Computed values

formula & space group & system & functional & remark & result & experimental value \\
\hline
rock-salt germanium monoselenide & - & (111)-oriented surface & DFT-r2SCAN & perhaps lowered by a distortion & E$_{surf}$ 0.2 J/m2 & - \\
Ni$_{4}$Ir$_{3}$ & I4/mmm & - & DFT-r2SCAN & - & mass per unit volume 15.59 g/cm^3; energy relative to competing phases 76 meV atom⁻¹; crystal binding energy relative to isolated atoms 5.65 eV per atom; DOS at the Fermi level 1.11 per eV per atom & - \\
LaSiTe$_{3}$ & P2$_{1}$/c & - & r2SCAN+rVV10 & - & mass per unit volume 5.69 g/cm^3; energy relative to competing phases 1 meV atom⁻¹; crystal binding energy relative to isolated atoms 4.33 eV per atom & - \\
magnesium scandium selenide spinel & - & - & DFT-r2SCAN & - & atomic volume 25 Å³ per atom & - \\
Ti$_{3}$PtN & R-3c & - & DFT-r2SCAN & - & atomic volume 14 Å³ per atom & - \\
double perovskite Sr$_{2}$ZnMoO$_{6}$ & I4/m & (101)-oriented surface & DFT-r2SCAN & - & E$_{surf}$ 1.0 J/m2 & - \\
K2NaAlO3 & C2/m & (11-1) surface & DFT-r2SCAN & - & ionisation energy 3.5 eV & - \\
Y$_{2}$ScFeGe$_{3}$ & C2/m & - & DFT-r2SCAN & - & atomic volume 20 Å³ per atom & - \\
Y$_{3}$MoO$_{6}$ & R-3 & - & r2SCAN+U & - & K$_{0}$ 159 GPa & - \\
C$_{4}$H$_{2}$ON$_{3}$ClF$_{6}$ & P2$_{1}$/c & - & GW (G0W0 from r2SCAN) & - & calculated bandgap energy 8.1 eV & - \\
Ti$_{3}$Mn$_{2}$Ag & P4/mmm & (001)-oriented surface, ISPIN = 1 & DFT-r2SCAN & - & E$_{surf}$ 1.2 J/m2 & - \\
MgO & Fm-3m & - & DFT-r2SCAN & - & enthalpy of formation -3.0 eV per atom & formation enthalpy = -601.7 kJ/mol (NaCl type, 298 K) \\
monoclinic gallium sesquisulfide & Cc & - & DFT-r2SCAN & - & net magnetization 0.0 μB per atom & - \\
Mn5Ge & P-1 & (100) surface & DFT-r2SCAN & - & E$_{surf}$ 1.4 J/m2 & - \\
YAlTe$_{3}$ & Ama2 & - & r2SCAN+rVV10 & - & net magnetization 0.0 μB per atom & - \\
TaRu$_{3}$ & P-6m2 & - & DFT-r2SCAN & - & enthalpy of formation 0.0 eV per atom & - \\
CaCo$_{2}$GeN & Cmcm & (110)-oriented surface & DFT-r2SCAN & - & E$_{surf}$ 1.5 J/m2 & - \\
YbCuW$_{2}$O$_{8}$ & P2/c & - & r2SCAN+U & the magnetic order is undecided & maximum atomic magnetic moment μ$_{max}$ 0.73 μ_B; saturation magnetization 0.08 T; magnitude of the spin polarisation P at the Fermi energy 100 %; energy of the lowest non-ferromagnetic order relative to the ferromagnetic state -3 meV per magnetic atom & - \\
copper metasilicate (CuSiO$_{3}$) & Pmma & - & DFT (HSE06) & - & HSE06 starting-point band gap for G0W0 4.15 eV & - \\
LiScO2 & I41/amd & - & DFT-r2SCAN & - & K$_{0}$ 131 GPa & - \\
Ta$_{5}$Ga$_{3}$ & I4/mcm & - & the RPA on the bulk modulus (on r2SCAN's orbitals) & - & bulk modulus K calculated within the RPA 196 GPa & - \\
D019 Fe$_{3}$Sn & - & - & the RPA on formation and cohesion (on r2SCAN's orbitals) & - & cohesive energy E$_{coh}$ from ACFDT-RPA 3.98 eV per atom & - \\
ordered Hf$_{0.75}$Ti$_{0.25}$C & R-3m & - & DFT-r2SCAN & - & mass per unit volume 10.99 g/cm^3; energy relative to competing phases 34 meV atom⁻¹; crystal binding energy relative to isolated atoms 7.80 eV per atom; DOS at the Fermi level 0.12 per eV per atom & - \\
Ba$_{2}$CdTe$_{3}$ & Pnma & - & DFT-HSE06 & - & calculated bandgap energy 2.2 eV & - \\